Computed values

formula; symmetry; case; method; result
Sc5Au2Sb; I4/mcm; Au-197 Mossbauer data; r²SCAN; "quadrupole splitting (QS) at the Au site 2.53 mm/s; main component Vzz of the EFG tensor at Au 20.8 ×10²¹ V/m²; asymmetry parameter of the electric field gradient at Au 0.98"
Sc2Ni3IrSn4; P-4m2; Ir-193 Mossbauer data; r²SCAN; "quadrupole splitting (QS) at the Ir site -0.97 mm/s; main component Vzz of the EFG tensor at Ir -6.31 ×10²¹ V/m²; asymmetry parameter of the electric field gradient at Ir 0.00"
HfZrNbAu; P4mm; 197Au Mössbauer spectrum; r²SCAN; "quadrupole splitting (QS) at the Au site -2.94 mm/s; main component Vzz of the EFG tensor at Au -27.7 ×10²¹ V/m²; asymmetry parameter of the electric field gradient at Au 0.00"
NiAu; P4/nmm; Au-197 Mossbauer data; r²SCAN; "quadrupole splitting (QS) at the Au site 0.25 mm/s; main component Vzz of the EFG tensor at Au 2.33 ×10²¹ V/m²; asymmetry parameter of the electric field gradient at Au 0.00"
CaAu4Ge2; C2/m; 197Au Mössbauer spectrum; r²SCAN; "quadrupole splitting (QS) at the Au site -2.40 mm/s; main component Vzz of the EFG tensor at Au -22.6 ×10²¹ V/m²; asymmetry parameter of the electric field gradient at Au 0.11"
AgAuBi; P4/nmm; Au-197 Mossbauer data; r²SCAN; quadrupole splitting (QS) at the Au site -0.04 mm/s
Mg3AuZn8; R3m; Au-197 Mossbauer data; r²SCAN; quadrupole splitting (QS) at the Au site -0.05 mm/s
La6IrS5; C2/m; 193Ir Mössbauer spectrum; r²SCAN+rVV10; "quadrupole splitting (QS) at the Ir site 0.57 mm/s; main component Vzz of the EFG tensor at Ir 3.23 ×10²¹ V/m²; asymmetry parameter of the electric field gradient at Ir 0.94"
YPd4AuAl2; I4/mmm; Au-197 Mossbauer data; r²SCAN; "quadrupole splitting (QS) at the Au site -2.55 mm/s; main component Vzz of the EFG tensor at Au -24.1 ×10²¹ V/m²; asymmetry parameter of the electric field gradient at Au 0.00"
SrIrAl4Si2; P4/mmm; Ir-193 Mossbauer data; r²SCAN; "quadrupole splitting (QS) at the Ir site -1.17 mm/s; main component Vzz of the EFG tensor at Ir -7.56 ×10²¹ V/m²; asymmetry parameter of the electric field gradient at Ir 0.00"
Rh2AuGa; P4/mmm; Au-197 Mossbauer data; r²SCAN; "quadrupole splitting (QS) at the Au site 0.26 mm/s; main component Vzz of the EFG tensor at Au 2.50 ×10²¹ V/m²; asymmetry parameter of the electric field gradient at Au 0.00"
Y3Ir2PtIn3; P-62m; Ir-193 Mossbauer data; r²SCAN; "quadrupole splitting (QS) at the Ir site 4.53 mm/s; main component Vzz of the EFG tensor at Ir 29.4 ×10²¹ V/m²; asymmetry parameter of the electric field gradient at Ir 0.00"
ScAu; Pnma; Au-197 Mossbauer data; r²SCAN; "quadrupole splitting (QS) at the Au site 2.49 mm/s; main component Vzz of the EFG tensor at Au 21.9 ×10²¹ V/m²; asymmetry parameter of the electric field gradient at Au 0.67"
YAuZn3; Cmcm; 197Au Mössbauer spectrum; r²SCAN; "quadrupole splitting (QS) at the Au site -1.08 mm/s; main component Vzz of the EFG tensor at Au -9.90 ×10²¹ V/m²; asymmetry parameter of the electric field gradient at Au 0.39"
Cu2AuAl; Pmmn; 197Au Mössbauer spectrum; r²SCAN; "quadrupole splitting (QS) at the Au site -1.35 mm/s; main component Vzz of the EFG tensor at Au -12.6 ×10²¹ V/m²; asymmetry parameter of the electric field gradient at Au 0.25"
Pt2Au; P-3m1; Au-197 Mossbauer data; r²SCAN; "quadrupole splitting (QS) at the Au site -0.22 mm/s; main component Vzz of the EFG tensor at Au -2.04 ×10²¹ V/m²; asymmetry parameter of the electric field gradient at Au 0.00"
MgIr4Ga3; P4/mmm; Ir-193 Mossbauer data; r²SCAN; "quadrupole splitting (QS) at the Ir site -0.20 mm/s; main component Vzz of the EFG tensor at Ir -1.28 ×10²¹ V/m²; asymmetry parameter of the electric field gradient at Ir 0.06"
Ti3Ir2Zn2; Cmmm; 193Ir Mössbauer spectrum; r²SCAN; "quadrupole splitting (QS) at the Ir site 1.01 mm/s; main component Vzz of the EFG tensor at Ir 6.50 ×10²¹ V/m²; asymmetry parameter of the electric field gradient at Ir 0.24"
Au2MnSn; P4/mmm; Au-197 Mossbauer data; r²SCAN; "quadrupole splitting (QS) at the Au site -1.16 mm/s; main component Vzz of the EFG tensor at Au -10.9 ×10²¹ V/m²; asymmetry parameter of the electric field gradient at Au 0.00"
Rb3AuF7; P4/mbm; 197Au Mössbauer spectrum; r²SCAN; "quadrupole splitting (QS) at the Au site 3.48 mm/s; main component Vzz of the EFG tensor at Au 32.7 ×10²¹ V/m²; asymmetry parameter of the electric field gradient at Au 0.12"
FeRh6Ir; Fm-3m; Ir-193 Mossbauer data; r²SCAN; quadrupole splitting (QS) at the Ir site -0.11 mm/s
PrAuGe; P63mc; Au-197 Mossbauer data; r²SCAN; "quadrupole splitting (QS) at the Au site 4.04 mm/s; main component Vzz of the EFG tensor at Au 38.1 ×10²¹ V/m²; asymmetry parameter of the electric field gradient at Au 0.00"
RbMgAuS2; Cmme; 197Au Mössbauer spectrum; r²SCAN+rVV10; "quadrupole splitting (QS) at the Au site -5.90 mm/s; main component Vzz of the EFG tensor at Au -53.2 ×10²¹ V/m²; asymmetry parameter of the electric field gradient at Au 0.52"
Ni4Au2Ge7; C2/m; 197Au Mössbauer spectrum; r²SCAN; "quadrupole splitting (QS) at the Au site -2.73 mm/s; main component Vzz of the EFG tensor at Au -22.9 ×10²¹ V/m²; asymmetry parameter of the electric field gradient at Au 0.90"
NiIrZn2; P4/mmm; Ir-193 Mossbauer data; r²SCAN; "quadrupole splitting (QS) at the Ir site -0.23 mm/s; main component Vzz of the EFG tensor at Ir -1.50 ×10²¹ V/m²; asymmetry parameter of the electric field gradient at Ir 0.00"
ScIrGa5; P4/mmm; Ir-193 Mossbauer data; r²SCAN; "quadrupole splitting (QS) at the Ir site 0.95 mm/s; main component Vzz of the EFG tensor at Ir 6.17 ×10²¹ V/m²; asymmetry parameter of the electric field gradient at Ir 0.00"
Mg3Au2Ga; P4/mmm; Au-197 Mossbauer data; r²SCAN; quadrupole splitting (QS) at the Au site 0.11 mm/s
MgZrIrPt; I-4m2; Ir-193 Mossbauer data; r²SCAN; "quadrupole splitting (QS) at the Ir site 0.58 mm/s; main component Vzz of the EFG tensor at Ir 3.74 ×10²¹ V/m²; asymmetry parameter of the electric field gradient at Ir 0.00"
AuTc(PO4)2; P-1; Au-197 Mossbauer data; r²SCAN; "quadrupole splitting (QS) at the Au site -2.54 mm/s; main component Vzz of the EFG tensor at Au -22.7 ×10²¹ V/m²; asymmetry parameter of the electric field gradient at Au 0.60"
Ca2Pd5Au2In; P4/mbm; Au-197 Mossbauer data; r²SCAN; "quadrupole splitting (QS) at the Au site -3.38 mm/s; main component Vzz of the EFG tensor at Au -30.8 ×10²¹ V/m²; asymmetry parameter of the electric field gradient at Au 0.46"
TlBa3IrO6; R-3c; Ir-193 Mossbauer data; r²SCAN; "quadrupole splitting (QS) at the Ir site 2.40 mm/s; main component Vzz of the EFG tensor at Ir 15.5 ×10²¹ V/m²; asymmetry parameter of the electric field gradient at Ir 0.00"
Ti4NiAu; P4/mmm; Au-197 Mossbauer data; r²SCAN; "quadrupole splitting (QS) at the Au site -1.84 mm/s; main component Vzz of the EFG tensor at Au -17.4 ×10²¹ V/m²; asymmetry parameter of the electric field gradient at Au 0.00"